Q: What does PBEsol+DMFT give for Mg₃VO₄ (Cmmm, No. 65) (remark: not the ground state)?
A: The maximum long-time d-shell magnetic moment in the paramagnetic phase is 2.912 μ_B and the largest equal-time local magnetic moment of any d shell is 2.986 μ_B.

Task: estimate the SevenNet-0 (machine-learned potential) result for La₄Al₂O (I4/mmm, No. 139).
Answer: lowest optical-branch frequency at the BZ center (negative for an imaginary mode) -84.16 cm-1

Q: What does r2SCAN+D3(BJ) give for AuGaTe₂ (P1, No. 1) ((001) plane strained biaxially by -1%)?
A: The unit-cell edge length a is 4.295 angstrom, the b is 7.423 angstrom, the unit-cell edge length c is 8.203 angstrom, the density ρ is 7.453 g/cm^3, the ⟨dNN⟩ is 2.573 angstrom and the minimum first-shell coordination distance d_min of Au is 2.499 angstrom.

Task: estimate the MACE-MPA-0 (machine-learned potential) result for Pd3AgAu2O6 (P2/m).
Answer: mean atomic volume 14 Å^3/atom